Simulation summary

Q: What does DD-r2SCAN give for carbon at an interstitial site in beta-Ga2O3 (M_tot = 0 μ_B at q = +2, M_tot = 1 μ_B at q = +1) (remark: one charge is never the lowest (negative U); from an extrapolated curve; such barriers missed their lab check, and real ones can be far lower)?
A: The E_b,n (classical, CC diagram, q = +2 before capture) is 0.02 eV and the Marcus barrier for electron capture in charge state +2 is 0.02 eV.

Q: What does r2SCAN+rVV10 give for one CH4 molecule in organosilicate glass (SiCOH) with one methyl group to each Si (modelled as Si22C22O33H66) (at one cell's bottleneck, centred 1.67 Å from the nearest atom of the undisturbed glass, closest contact H to H 2.10 Å, at the transition state) (remark: the glass is a bond-switching model)?
A: The maximum guest harmonic frequency in the frozen-host approximation is 3180 cm⁻¹, the rigid-host harmonic frequency ω of guest mode 2 (in descending order of frequency) is 3140 cm⁻¹, the 3rd highest harmonic frequency of the guest (host atoms fixed) is 3130 cm⁻¹, the ω_harm of the guest (4th highest mode, fixed host) is 3010 cm⁻¹, the ω_harm of the guest (5th highest mode, fixed host) is 1550 cm⁻¹ and the ω_harm of the guest (6th highest mode, fixed host) is 1540 cm⁻¹.

Task: estimate the HSE06 result for the complex formed by a missing nitrogen atom and a titanium-on-silicon substitution in β-Si3N4 [P6_3/m, hexagonal] (charge -2, spin 1/2, on the N site with 3 Si at a mean 1.74 Å, about Cs symmetry, nucleus: Si with 4 N at 1.67 to 1.75 Å, 2.99 Å from the atom with the most spin, mean of 2 alike) (remark: the isotropic part lacks core polarization).
Answer: isotropic part of the ²⁹Si hyperfine tensor -12.6 MHz and axial component b of the ²⁹Si hyperfine tensor (A∥ = a + 2b) -0.71 MHz

Q: What does r2SCAN+rVV10 give for the reaction O-H* + EtI → O-C2H5* + HI (EtI = iodoethane) on a-SiO2 (4.1 OH/nm²) (1.45 nm² periodic slab model) (remark: not checked against measurements; one patch of a glass that a learned potential made; the slab has a lower form)?
A: The energy change of reaction from isolated reactants to adsorbed products is -0.17 eV, the overall energy change of reaction from isolated reactants to isolated products is 0.35 eV and the energy cost of desorbing the volatile by-product is 0.52 eV.

Task: estimate the transition-state theory on optB88-vdW//r2SCAN+rVV10 result for the reaction Hf(NMe2)4 → C8H23HfN4* + H* (by C-H scission; Hf(NMe2)4 = tetrakis(dimethylamido)hafnium) at a full inhibitor layer of diethyl sulfide (bound by Et2S → C2H5S* + C2H5*; 2.5 per nm²) on Ru (0001), bare (in-plane cell area 1.57 nm², pressure of the gas 10 Pa) (remark: not checked against measurements; the inhibitors move aside, over an unknown barrier; with estimated vibrations).
Answer: Arrhenius E_a of the reaction from the adsorbed state at 250 °C 1.09 eV, log10[k(250 °C)/s⁻¹] for the adsorbed precursor state reacting -1.9, log10 of the rate constant of the reverse reaction in s⁻¹ at 250 °C 7.7 and log10 of the reactive uptake coefficient at 250 °C -11.8

Task: estimate the ωB97M-V//ωB97X-D3(BJ) result for the gas-phase dissociative ionization e⁻ + Mo(CO)(N2) → Mo(N2)⁺ + CO + 2 e⁻ (remark: not checked against measurements; a ground state's spin is unsure).
Answer: minimum energy thermochemically required for the reaction at 0 K 7.24 eV

Q: What does scalar-relativistic r2SCAN give for a free pair of neutral carbon and zirconium atoms (lowest-energy spin-unrestricted solution found)?
A: The number of spin-up minus spin-down electrons with the atoms 0.4 Å apart is 2, the number of spin-up minus spin-down electrons with the atoms 0.45 Å apart is 2, the number of spin-up minus spin-down electrons with the atoms 0.7 Å apart is 2, the number of spin-up minus spin-down electrons with the atoms 0.8 Å apart is 2, the number of spin-up minus spin-down electrons with the atoms 0.9 Å apart is 2 and the number of spin-up minus spin-down electrons with the atoms 1 Å apart is 2.

Task: estimate the PBE0-D3(BJ)/SMD//B3LYP-D4 result for the solution-phase reaction H2O + InCl2(AsH2)(H2O) → AsH3 + InCl2(OH)(H2O) (solvent: water) (undissociated solutes at 1 mol L⁻¹ in pure water, no explicit solvent molecules) (remark: checked against only a few measurements).
Answer: change in Gibbs energy on reaction at 25 °C 61.7 kJ/mol

Task: estimate the CCSD(T)//PBE0-D3(BJ) result for the gas-phase reaction Ir(iPr-amd)(CO)2 + NH3 → Ir(NH2)(CO)2 + HiPr-amd (iPr-amd: N,N'-diisopropylacetamidinato) (remark: not checked against measurements).
Answer: reaction enthalpy change, ΔH_rxn (298 K) 140.6 kJ/mol

Q: What does RPBE//rev-vdW-DF2 give for CH3C(CH2)(CH3)N adsorbed on Mo(321) (remark: the same calculation in rev-vdW-DF2 missed its lab check)?
A: The E_form (ref. CH4(g), NH3(g), H2(g)) is 2.98 eV.

Q: What does transition-state theory on ωB97M-V//r2SCAN+rVV10 give for tricarbonyl(cycloheptatriene)molybdenum adsorbed on a full inhibitor layer of bis(dimethylamino)dimethylsilane (bound by SiMe2(NMe2)2 + H* → SiC4H12N* + C2H7N; 1.8 per nm²), less one molecule per cell, on a-Al2O3 (7.2 OH/nm²) (in-plane cell area 1.11 nm², pressure of the gas 10 Pa) (remark: not checked against measurements; one patch of a glass that a learned potential made; the slab has a lower form; with estimated vibrations)?
A: The log10 of the equilibrium fractional coverage by the intact molecule at 250 °C, ignoring reactions is -4.9.

Q: What does a mean-field microkinetic model on rev-vdW-DF2 (worse than guessing on published processes) give for thermal atomic layer deposition of RuAl from RuH2(PF3)4 followed by AlH(CH3)2 on the Al-terminated RuAl(100) surface (doses: 10 Pa for 2 s then 100 Pa for 10 s, with 5 s purges) (remark: this model missed its lab check; growth from the precursor alone may be false; the cycles deposit an excess of the co-reactant's metal, with solid AlP favoured; the co-reactant alone keeps depositing its own metal)?
A: The net growth per cycle of aluminum at a deposition temperature of 300 °C is 24 atoms/nm² and the net growth per cycle of ruthenium at a deposition temperature of 300 °C is 0.026 atoms/nm².

Task: estimate the r2SCAN result for the Σ83 (735)[11-2] symmetric tilt grain boundary in rock-salt MgO.
Answer: shortest distance between two magnesium atoms 2.68 Å, closest Mg-O distance 1.94 Å and shortest distance between two oxygen atoms 2.53 Å

Q: What does HSE06 give for an interstitial H atom close to the interface of HfO2/SiO2 with Si0.75Ge0.25(001) pseudomorphically strained to Si (0.7 Å into the amorphous SiO2 from interface 4, the lower (001) face of Si0.75Ge0.25 against SiO2, bonded to 1 O at charge +1, bonded to 1 Si at charge -1, Fermi level at the VBM of Si0.75Ge0.25, against H2 molecules) (remark: one site in one model; its depth differs with its charge; not checked against measurements)?
A: The E_form(q = +1) is 0.20 eV.

Task: estimate the scalar-relativistic ωB97M-V result for a free pair of neutral scandium and iodine atoms (lowest electronic state obtained, classical binary collision, repulsive part of the potential only, energy in the centre-of-mass frame) (remark: not checked against measurements).
Answer: σ_MT(E = 100 eV) 5.01 Å², σ_MT(E = 300 eV) 2.97 Å², σ_MT(E = 1000 eV) 1.48 Å² and σ_MT(E = 3000 eV) 0.743 Å²

Task: estimate the r2SCAN result for oxygen interstitial defect in amorphous In-Ga-Zn oxide of metal composition In:Ga:Zn = 3:2:1 (at a site where it rests at charge 0 as a peroxide ion, with O bonded to Ga at 1.93 Å, In at 2.28 Å, and O bonded to In at 2.25 Å) (remark: a learned potential made the glass; not checked against measurements, and a related check on crystals missed; one site in one model; includes a lasting rearrangement of the glass).
Answer: trap level E_t − E_v (2-/0) 0.87 eV